Calculated properties

Crystal  Space group  Case  Method  Result
BiSb3S3Te3  Pm  -  HSE06+D3  lattice parameter a 7.290 angstrom; length of lattice vector b 4.108 angstrom; c 10.38 angstrom; ρ 5.781 g/cm3; average distance from each atom to its closest neighbor 2.681 angstrom; cell angle beta (conventional cell) 103.2 degrees
HfMoZr2Se8  C2/m  -  r2SCAN+rVV10  mean density of states in a window of roughly ±0.4 eV centred on EF 0.462 states/eV per atom
AgCrTe2  R-3m  (10-10) slab, thickness t = 4.5 Å  r2SCAN  magnetic moment 0.78 Bohr magnetons per atom
AgCu7  P4/mmm  (110) slab, thickness t = 5.5 Å  r2SCAN  work function φ 4.51 eV
RuPd7  Fm-3m  Mn substituting for Ru, 1 in 4  HSE06  spin polarization near EF -73.91 %; max. atomic spin moment ms 4.614 Bohr magnetons
ordered Ga3.5Al0.5N3P  P3m1  S at the P position (SP) (next to 1 Al and 3 Ga), site fraction 1/8  r2SCAN  mean density of states in a window of roughly ±0.4 eV centred on EF 0.061 states/eV per atom
ZrW2CrMo2N6  P312  -  PBEsol  ρ 10.96 g/cm3; average distance from each atom to its closest neighbor 2.140 angstrom; lattice parameter a 4.942 angstrom; c 5.636 angstrom; average distance between Mo and its 6 nearest neighbours 2.177 angstrom; average distance between Cr and its 6 nearest neighbours 2.141 angstrom
half-Heusler GdPdBi  -  (110) slab, thickness t = 4.7 Å  PBEsol  electron affinity (EA) 3.42 eV